DFT-PBEsol run on MgTa2O6 (space group P42/mnm), +3% biaxial strain in the (001) plane, other dimensions held finished: energy relative to the unstrained structure = 24.26 meV per atom, average in-plane normal stress (+ tensile, − compressive) = 10.57 GPa
GAM run on ordered In0.5Al0.25Ga0.25As0.5Sb0.5 (space group #6), +3% biaxial strain in the (001) plane finished: energy relative to the unstrained structure = 13.90 meV per atom, average in-plane normal stress (+ tensile, − compressive) = 2.390 GPa
MACE-MPA-0+D3(BJ) (machine-learned potential) run on Al5In2As6Sb (space group #160), -2.25% biaxial strain in the (0001) plane finished: energy relative to the unstrained structure = 10.66 meV per atom, average in-plane normal stress (+ tensile, − compressive) = -3.100 GPa
DFT-r2SCAN run on NbTaBaO6 (space group #8), +1.5% uniaxial strain along [001], other dimensions held finished: energy relative to the unstrained structure = 1.464 meV per atom, uniaxial stress σ (positive in tension) = 1.930 GPa
r2SCAN+D4 run on CaF2 (space group #225), +1% uniaxial strain along [110] finished: energy relative to the unstrained structure = 0.431 meV per atom, uniaxial stress σ (positive in tension) = 1.034 GPa
DFT-r2SCAN run on ZrZnCu2Se4 (space group #121), +4.5% shear strain between [001] and [100] finished: energy relative to the unstrained structure = 2.554 meV per atom, shear stress = 0.800 GPa
PET-OMAD-S (machine-learned potential) run on Ca3AlN3 (space group P4/mmm), +2% uniaxial strain along [001] finished: energy relative to the unstrained structure = 3.277 meV per atom, uniaxial stress σ (positive in tension) = 3.237 GPa
DFT-PBEsol run on AlGa2NAs2 (space group Imm2), +0.75% uniaxial strain along [100] finished: energy relative to the unstrained structure = 0.459 meV per atom, uniaxial stress σ (positive in tension) = 1.066 GPa
DFT-PBEsol run on ordered In0.2Al0.8P0.2As0.8 (space group #160), +3% biaxial strain in the (0001) plane finished: energy relative to the unstrained structure = 18.75 meV per atom, average in-plane normal stress (+ tensile, − compressive) = 4.122 GPa
DFT-PBEsol run on In2Mg2O5 (space group #160), +3% uniaxial strain along [0001], other dimensions held finished: energy relative to the unstrained structure = 6.958 meV per atom, uniaxial stress σ (positive in tension) = 5.624 GPa
DFT (LDA) run on ordered CdS0.2Se0.6Te0.2 (space group #160), +2.4% uniaxial strain along [11-20] finished: energy relative to the unstrained structure = 1.824 meV per atom, uniaxial stress σ (positive in tension) = 0.910 GPa
DFT-PBEsol run on Bi2Mg2Ca (space group #164), +0.75% biaxial strain in the (0001) plane finished: energy relative to the unstrained structure = 0.823 meV per atom, average in-plane normal stress (+ tensile, − compressive) = 0.611 GPa
BEEF-vdW run on ZrMgBaSe4 (space group #125), +2.4% biaxial strain in the (001) plane finished: energy relative to the unstrained structure = 4.930 meV per atom, average in-plane normal stress (+ tensile, − compressive) = 0.962 GPa
DFT-r2SCAN run on ordered BaMg0.5Cd0.5ZnSe3 (space group #12), -1.6% biaxial strain in the (010) plane finished: energy relative to the unstrained structure = 2.843 meV per atom, average in-plane normal stress (+ tensile, − compressive) = -1.121 GPa
DFT-r2SCAN run on HgZn2AgMg2 (space group #12), +1.5% biaxial strain in the (001) plane (remark: doubtful) finished: energy relative to the unstrained structure = 3.948 meV per atom
DFT-PBEsol run on CuPt-ordered Ga2PAs (space group R3m), +1% biaxial strain in the (0001) plane finished: energy relative to the unstrained structure = 1.955 meV per atom, average in-plane normal stress (+ tensile, − compressive) = 1.701 GPa
GFN1-xTB (tight binding) run on InAl4P4As (space group R3m), -1% uniaxial strain along [1-100] finished: energy relative to the unstrained structure = 0.594 meV per atom, uniaxial stress σ (positive in tension) = -0.856 GPa
DFT-PBEsol run on wurtzite ZnTe (space group #186), +1.5% biaxial strain in the (10-10) plane finished: energy relative to the unstrained structure = 3.628 meV per atom, average in-plane normal stress (+ tensile, − compressive) = 1.367 GPa
DFT-PBEsol run on pseudowollastonite-type SrSiO3, -0.8% biaxial strain in the (100) plane finished: energy relative to the unstrained structure = 0.935 meV per atom, average in-plane normal stress (+ tensile, − compressive) = -1.280 GPa
DFT-r2SCAN run on ordered Mg0.5Cd0.25Zn0.25O (space group #8), -0.5% biaxial strain in the (001) plane finished: energy relative to the unstrained structure = 0.317 meV per atom, average in-plane normal stress (+ tensile, − compressive) = -0.793 GPa
MACE-MPA-0+D3(BJ) (machine-learned potential) run on GaS (space group R-3m), -2% uniaxial strain along [11-20] finished: energy relative to the unstrained structure = 2.914 meV per atom, uniaxial stress σ (positive in tension) = -2.154 GPa
DFT (LDA) run on CsScS2 (space group P63/mmc), -1.5% uniaxial strain along [1-100] finished: energy relative to the unstrained structure = 1.379 meV per atom, uniaxial stress σ (positive in tension) = -1.222 GPa
mBEEF run on ordered Mg0.25Cd0.75S (space group #160), -4.5% biaxial strain in the (10-10) plane, other dimensions held finished: energy relative to the unstrained structure = 47.79 meV per atom, average in-plane normal stress (+ tensile, − compressive) = -6.974 GPa
DFT (LDA) run on AlScBi2O6 (space group #146), +1.5% biaxial strain in the (0001) plane, other dimensions held finished: energy relative to the unstrained structure = 6.074 meV per atom, average in-plane normal stress (+ tensile, − compressive) = 5.722 GPa